Simulation summary

ordered In0.375Ga0.625Sb in P3m1, neutral indium vacancy defect (site 3 of 3), 48-atom cell, from the pure elements; DFT-LDA (remark: doubtful: it includes the strain energy of another functional's geometry); defect formation enthalpy ΔH_f: 2.17 eV
beryllium cadmium zinc telluride BeCd3Zn2Te6 in P1, neutral cadmium on the tellurium site (site 4 of 6), 24-atom cell, from the pure elements; PET-MAD-S 1.6 (machine-learned potential); defect formation enthalpy ΔH_f: 3.21 eV
Al3B2P3As2 in R3m, neutral arsenic on the aluminum site (next to 3 As and 1 P), 70-atom cell, from the pure elements; r2SCAN+D3(BJ) (remark: doubtful: it includes the strain energy of another functional's geometry); defect formation enthalpy ΔH_f: 2.41 eV
ordered MgPbSe1.5Te0.5 in P1, neutral native selenium interstitial, 32-atom cell, from the pure elements; HSE (remark: doubtful: it includes the strain energy of another functional's geometry); defect formation enthalpy ΔH_f: -0.04 eV
ordered CdS0.125Se0.125Te0.75 in R3m, neutral tellurium vacancy defect (site 3 of 6), 48-atom cell, from the pure elements; rev-vdW-DF2 (remark: doubtful: it includes the strain energy of another functional's geometry); defect formation enthalpy ΔH_f: 2.01 eV
Ga2AlN3 in C2221, neutral Ga-on-Al antisite, 48-atom cell, from the pure elements; GGA-PBEsol; defect formation enthalpy ΔH_f: 1.75 eV
SrAg3Ga9 intermetallic in P-1, neutral gallium vacancy defect (10-fold site), 26-atom cell, from the pure elements; GGA-PBEsol; defect formation enthalpy ΔH_f: -0.04 eV
PbCdBr2I2 in C2/m, neutral bromine on the iodine site, 36-atom cell, from the pure elements; vdW-DF2 (remark: doubtful: it includes the strain energy of another functional's geometry); defect formation enthalpy ΔH_f: -0.41 eV
W4Mo2C3 in Cm, neutral C vacancy (site 1 of 2), 27-atom cell, from the pure elements; r²SCAN; defect formation enthalpy ΔH_f: 0.69 eV
rubidium platinum arsenide Rb2PtAs2 in C2/c, neutral lithium in an interstitial position, 30-atom cell, from the pure elements; HSE; defect formation enthalpy ΔH_f: 0.34 eV
AuSbTe2 in Cmmm, neutral tellurium on the antimony site, 32-atom cell, from the pure elements; HSE (remark: doubtful: it includes the strain energy of another functional's geometry); defect formation enthalpy ΔH_f: 0.08 eV
InGa3AsSb3 in Pmm2, neutral In vacancy, 32-atom cell, from the pure elements; SevenNet-l3i5 (machine-learned potential); defect formation enthalpy ΔH_f: 1.20 eV
Sr6IrRh in Amm2, neutral Sr vacancy (site 2 of 4), 24-atom cell, from the pure elements; OFR2 (remark: doubtful: it includes the strain energy of another functional's geometry); defect formation enthalpy ΔH_f: 2.07 eV
Mg6SiO8 in Fm-3m, neutral silicon on the magnesium site, 60-atom cell, from the pure elements; r2SCAN+rVV10 (remark: doubtful: it includes the strain energy of another functional's geometry); defect formation enthalpy ΔH_f: 6.42 eV
ScGeSe in P4/nmm, neutral native selenium interstitial, 24-atom cell, from the pure elements; r²SCAN; defect formation enthalpy ΔH_f: 1.13 eV
BaCuSn intermetallic in P-6m2, neutral barium vacancy defect, 24-atom cell, from the pure elements; HSE (remark: doubtful: it includes the strain energy of another functional's geometry); defect formation enthalpy ΔH_f: 3.66 eV
barium palladium phosphide BaPdP in P2_13, neutral phosphorus vacancy defect, 24-atom cell, from the pure elements; r2SCAN-L (remark: doubtful: it includes the strain energy of another functional's geometry); defect formation enthalpy ΔH_f: 2.69 eV
ordered ZrTa0.5Nb0.5N2 in P3m1, neutral niobium vacancy defect, 32-atom cell, from the pure elements; r2SCAN-L (remark: doubtful: it includes the strain energy of another functional's geometry); defect formation enthalpy ΔH_f: 2.57 eV
ordered Sn0.25Si0.75 in Pmmn, neutral tin vacancy defect, 32-atom cell, Sn-rich; PET-OMat-S (machine-learned potential); defect formation enthalpy ΔH_f: 3.00 eV
Mg3LaRh8 intermetallic in Cm, neutral magnesium on the rhodium site (site 2 of 4), 36-atom cell, from the pure elements; r²SCAN; defect formation enthalpy ΔH_f: -0.18 eV
NbRhPtPd in I-4m2, neutral Nb-on-Pd antisite, 32-atom cell, from the pure elements; r²SCAN; defect formation enthalpy ΔH_f: -0.16 eV
LaScNi2Sn2 intermetallic in C2/m, neutral carbon in an interstitial position, 24-atom cell, from the pure elements; rev-vdW-DF2 (remark: doubtful: it includes the strain energy of another functional's geometry); defect formation enthalpy ΔH_f: 1.51 eV
ordered Sc0.25Ga0.25Al0.5N in Cmmm, neutral aluminum on the gallium site, 32-atom cell, from the pure elements; r²SCAN; defect formation enthalpy ΔH_f: -2.70 eV
Ba2MgAl7 intermetallic in P-4m2, neutral barium vacancy defect, 30-atom cell, from the pure elements; HSE (remark: doubtful: it includes the strain energy of another functional's geometry); defect formation enthalpy ΔH_f: 3.48 eV
NbSi4C5 in P3m1, neutral silicon vacancy defect (site 4 of 4), 70-atom cell, from the pure elements; GGA-PBEsol; defect formation enthalpy ΔH_f: 7.53 eV
Ni5Si2 in Cccm, neutral Ni vacancy (13-fold site), 28-atom cell, Si-rich; r²SCAN; defect formation enthalpy ΔH_f: 0.66 eV
zirconium titanium niobium nitride Zr2TiNbN4 in P-6m2, neutral nitrogen vacancy defect (7-fold site), 72-atom cell, from the pure elements; GGA-PBEsol; defect formation enthalpy ΔH_f: 2.91 eV
palladium zinc phosphide Pd8Zn2P in P4/mmm, neutral zinc vacancy defect, 44-atom cell, from the pure elements; r²SCAN; defect formation enthalpy ΔH_f: 2.70 eV
TiTcPtAl intermetallic in F-43m, neutral titanium on the platinum site, 32-atom cell, from the pure elements; r²SCAN; defect formation enthalpy ΔH_f: 2.23 eV
PbSnSSe in R3m, neutral native sulfur interstitial, 32-atom cell, from the pure elements; AM05 (remark: doubtful: it includes the strain energy of another functional's geometry); defect formation enthalpy ΔH_f: 1.74 eV
WPd4 intermetallic in R-3m, neutral hydrogen in an interstitial position, 35-atom cell, from the pure elements; PET-OMAD-S (machine-learned potential); defect formation enthalpy ΔH_f: -0.18 eV
V2O5 in Fdd2, neutral O vacancy (site 2 of 3), 28-atom cell, O-rich; SCAN+rVV10 (remark: doubtful: it includes the strain energy of another functional's geometry); defect formation enthalpy ΔH_f: 5.35 eV